Task: estimate the BLYP result for Al5CuRh4 (P4/mmm) (ε_biax = +2.4% in the (001) plane).
Answer: energy relative to the unstrained cell 12.26 meV/atom and mean in-plane stress, positive in tension 5.498 GPa

Task: estimate the PET-OMat-S (machine-learned potential) result for RePd5 (Cmmm) (+2.4% biaxial strain in the (001) plane).
Answer: volume 15.4 Å³/atom

Q: What does DFT (LDA) give for Ni2NpGe2 (P4/mmm)?
A: The largest spin moment on one atom is 3.385 μB.

Task: estimate the DFT-r2SCAN result for InHgAsSe (R3m) (under +2.25% shear between [1-100] and [11-20]).
Answer: energy relative to the unstrained cell 1.051 meV/atom and shear stress 0.529 GPa

Q: What does DFT-PBEsol give for germanium disulfide (Ibam)?
A: The hole mass (harmonic mean over directions) is 2.052 m_e.

Q: What does HSE06+D3(BJ) give for GaIn7Se4S4 (P3m1) (ε_biax = -1.5% in the (0001) plane)?
A: The theoretical smallest direct gap is 1.657 eV.

Task: estimate the DFT-r2SCAN result for FeMn3Co4 (Im-3m).
Answer: magnetic moment 2.15 μB/atom

Q: What does DFT-PBEsol give for Ni5Pt4 (C2/m) (moments aligned ferromagnetically)?
A: The density of states within about 0.4 eV of the Fermi level is 1.503 states/eV per atom, the spin polarisation near the Fermi level is -38.34 % and the largest spin moment on one atom is 0.740 μB.

Q: What does PET-MAD-S 1.6 (machine-learned potential) give for SrAu4Sb4 (I4/m)?
A: The volume is 27.6 Å³/atom.

Q: What does AM05+U+SOC give for UPSe (P4/nmm)?
A: The theoretical band gap is 0.00 eV.

Task: estimate the MVS result for ordered Ba0.8Ca0.2Te (R-3m) (ε_biax = -1.5% in the (0001) plane).
Answer: theoretical smallest direct gap 2.601 eV

Q: What does PET-OMat-S (machine-learned potential) give for Ga5Co4Mn (P4/mmm) (remark: without LO-TO splitting)?
A: The highest zone-center phonon is 246 cm-1.